Benchmark for layered perovskite Rb2NiF4

### Néel temperature
| source | value | notes |
|---|---|---|
| r2SCAN+U | 69 K | calculated |
| r2SCAN+U fit to orders, Monte Carlo | 70 K | calculated |
| lab | 90 K | - |
| lab | 94.5 K | birefringence |

### Lattice constant c
| source | value | notes |
|---|---|---|
| DFT-r2SCAN | 13.69 Å | calculated |
| DFT-PBEsol | 13.6 Å | calculated |
| lab | 13.71 Å | tetragonal, X-ray powder diffraction |

### Lattice constant a
| source | value | notes |
|---|---|---|
| DFT-PBEsol | 4.061 Å | calculated |
| DFT-r2SCAN | 4.075 Å | calculated |
| lab | 4.087 Å | tetragonal, X-ray powder diffraction |